{"formula": "Sr2Pb3Si3O11", "sg": "#174", "xc": "DFT (r2SCAN)", "net magnetic moment [μB per atom]": 0.0}
{"formula": "BeSi6C6 (01-19) surface", "sg": "#164", "xc": "DFT (r2SCAN)", "remark": "may be polar", "surface energy [J/m²]": 2.9}
{"formula": "Co3BeSi4", "sg": "C2/m", "xc": "PBEsol with the coupling to phonons", "Sommerfeld coefficient γ [mJ/(mol K²)]": 13.60}
{"formula": "CuGe2P3 (010) surface", "sg": "#44", "xc": "DFT (r2SCAN)", "surface energy [J/m²]": 0.9}